compound; case; functional; remark; result
LaAlO3 (amorphous); reaction La-O + HBr → La-Br + H-O of one molecule with one La-O bond, mean from a sample of 3 typical bonds; r2SCAN+rVV10; "this method missed its lab check on reaction energies; a learned potential made the glass; the search is unsure in glasses with a metal; at some sites the attacked bond doesn't fully break; at some sites it includes a lasting rearrangement of the glass"; reaction energy (from the free gas and the empty glass, negative if favourable) 0.49 eV
reaction IrCl(CO)* → IrCl* + CO* on Si-terminated IrSi(011) (axes b < a < c) precovered with 2.5 Cl per nm²; slab cell with a surface area of 1.57 nm²; optB88-vdW//rev-vdW-DF2; "this method puts whole depositions too far uphill; an adsorbed state may be short-lived"; reaction energy (each species adsorbed separately) 0.49 eV
transfer of one hydrogen atom from C2H2* to the surface, leaving CHC*, on Al/Rh-terminated RhAl(110) at an initial coverage of 15.8 Al* per nm²; slab cell with a surface area of 1.01 nm²; r2SCAN+rVV10//rev-vdW-DF2; "not checked against measurements; the surface itself rearranges; an adsorbed state may be short-lived"; reaction energy (each species adsorbed separately) 1.25 eV
amorphous SiBCN with 8% H (modelled as Si28B24N54C8H10); reaction B-C + CH3OH → B-OCH3 + H-C of one molecule with one B-C bond, at one 1.53 Å bond picked for a low transition state, with the attacked B bonded to 2 N and 1 C, and the leaving C to 2 B and 2 Si at angles of 86°, 113° and 129° to the bond; r2SCAN on r2SCAN+rVV10 geometries; "the same calculation in r2SCAN+rVV10 missed its lab check on reaction energies; the glass is a bond-switching model; this glass's gap and easiest reactions may be those of defects"; reaction energy (from the free gas and the empty glass, negative if favourable) -0.03 eV
H-passivated InN(000-1), except at the reaction site; reaction CH3* + H* → CH4(g) (recombinative desorption) at two neighbouring top atoms (N-CH3 and N-H), three out of four top-layer atoms carry H, 1.30 nm² simulation cell; HSE06-D3(BJ)//r2SCAN+rVV10; not checked against measurements; reaction energy (to the separated products) 3.85 eV
reaction CO* → C* + O* on Si-terminated Mo3Si(110) precovered with 3.0 CO per nm²; slab cell with a surface area of 1.35 nm²; optB88-vdW//rev-vdW-DF2; not checked against measurements; reaction energy (each species adsorbed separately) 0.55 eV
F-transfer step from adsorbed SiF3 to the Ir(100) surface, SiF3* → SiF2* + F*; -; RPBE//rev-vdW-DF2; not checked against measurements; reaction energy (each species adsorbed separately) 0.89 eV
bare GaP(110); "etch step (*P)2(*PH)GaF → the surface without it + GaF(g) (GaF leaving; once the site has reacted with 1 HF), 1.25 nm² cell"; rev-vdW-DF2//r2SCAN+rVV10; not checked against measurements; "reaction energy (to the separated products) 2.36 eV; desorption energy of the gaseous product 0.85 eV"
otherwise clean InSb(110); reaction C2H5* + H* → C2H6(g) (recombinative desorption) at two top atoms that face each other across a trough (In-C2H5 and Sb-H), 1.80 nm² cell; HSE06-D3(BJ)//r2SCAN+rVV10; not checked against measurements; "reaction energy (to the separated products) -0.99 eV; reaction energy (to the adsorbed products, before desorption) -1.32 eV; desorption energy of the gaseous product 0.33 eV"
SiH2Br2* → SiH2Br* + Br* on the Mo/Si-terminated (110) surface of tetragonal MoSi2; -; r2SCAN+rVV10//rev-vdW-DF2; not checked against measurements; reaction energy (each species adsorbed separately) -0.19 eV
reaction Rh(acac)(CO)2* + O* → Rh(CO)2* + CH3C(O)2CHC(CH3)O* on Rh(100); acac: acetylacetonate; r2SCAN+rVV10//rev-vdW-DF2; this method puts whole depositions too far uphill; reaction energy (each species adsorbed separately) 0.80 eV
amorphous La2Si2O7; reaction Si-O + NH3 → Si-NH2 + H-O of one molecule with one Si-O bond, at one 1.71 Å bond picked as typical, with the attacked Si bonded to 4 O, and the leaving O to 2 Si and 1 La at angles of 88° and 127° to the bond; r2SCAN on r2SCAN+rVV10 geometries; "the same calculation in r2SCAN+rVV10 missed its lab check on reaction energies; a learned potential made the glass; other bonds change too; the search is unsure in glasses with a metal; includes a lasting rearrangement of the glass"; reaction energy (from the free gas and the empty glass, negative if favourable) 1.45 eV
the reaction AlH(CH3)2Cl* + NiCl* → AlH(CH3)Cl* + Ni(CH3)Cl* on Al-terminated NiAl(100); -; rev-vdW-DF2; "this method puts whole depositions too far uphill; a bond is so stretched that an adsorbate may be little more than its pieces"; reaction energy (each species adsorbed separately) -0.41 eV
α-AlF3(01-12) at its fivefold site; ligand transfer F* + SiHCl(CH3)2 → Cl* + SiHF(CH3)2, which hands Cl to a top Al atom (originally bonded to 5 F), 1.92 nm² cell; rev-vdW-DF2//r2SCAN+rVV10; "not checked against measurements; the ligand ends on another atom"; reaction energy (from the most strongly bound state found to the separated products) 1.47 eV
α-cristobalite SiO2(101) surface with 4.9 single silanol groups/nm²; "reaction O-ZrI3* + H2O → O-ZrI2(OH)* + HI (co-reactant's ligand exchange; following O-H* + ZrI4 → O-ZrI3* + HI; the grafted Zr is bonded to one O and one OH of the surface), A_cell = 1.63 nm²"; r2SCAN+rVV10; not checked against measurements; "reaction energy (from the separated reactants to the separated products) 0.13 eV; reaction energy (from the separated reactants to the adsorbed products, before desorption) -0.36 eV; desorption energy of the gaseous product 0.48 eV"
Mo(110) at a terrace loading of 8.0 F/nm²; etch step *MoF5 + *F → MoF6(g) (the Mo is an adatom, and takes F from the terrace), 1.12 nm² slab cell; r2SCAN+rVV10; not checked against measurements; reaction energy (to the separated products) 4.75 eV